r2SCAN meta-GGA gives Rb$_{2}$NaBaF$_{6}$ (rubidium sodium barium fluoride) (#225) a lowest optical phonon at the zone centre (negative if imaginary) of -89.96 cm⁻¹.
PET-OMAD-S (machine-learned potential) predicts that BeCdSn$_{2}$Sb$_{4}$ (beryllium cadmium tin antimonide) (#82) has a lowest optical phonon at the zone centre (negative if imaginary) of 43.57 cm⁻¹.
HSE06 hybrid DFT gives Ni$_{4}$SnSiO$_{8}$ (#216) (at 8 GPa) a lowest optical phonon at the zone centre (negative if imaginary) of 154.1 cm⁻¹.
rVV10 predicts that Sb$_{2}$Se$_{2}$Te (#160) (-3% uniaxial strain along [0001]) has a lowest optical phonon at the zone centre (negative if imaginary) of 46.14 cm⁻¹.